Computed values

r2SCAN+rVV10 gives a free-standing (001) slab of monoclinic (P21/c) Hf0.5Zr0.5O2 with 6 cation layers (Hf and Zr in alternate planes, 2×1 cell, bare, doped with 1 Sr for Hf and 1 O vacancy per 53 Å² cell, dopants in the outermost cation layer at the face with the lower vacuum level before doping) (remark: not checked against measurements; includes a lasting rearrangement of the host) an effective coordination number averaged over Sr sites of 4.4, an average bond length d_avg at the Sr site of 2.462 angstrom, a mean Sr Bader charge of 1.64 e, a d_min(Sr–V_O) of 2.73 angstrom and a mean change in the vectors of bonds distant from the dopant sites of 0.02 angstrom.
r2SCAN+rVV10 gives a t-ZrO2 (101) slab in vacuum (P42/nmc, 6 cation layers) (indexed on a 3.6 × 3.6 × 5.2 Å cell, with 2 H2O taken up on each face, doped with 1 Sr for Zr and 1 O vacancy per 45 Å² cell, dopants in the middle layers) (remark: not checked against measurements) an effective coordination number averaged over Sr sites of 7.9, an average bond length d_avg at the Sr site of 2.466 angstrom, a mean Sr Bader charge of 1.59 e, a d_min(Sr–V_O) of 4.09 angstrom and a mean change in the vectors of bonds distant from the dopant sites of 0.14 angstrom.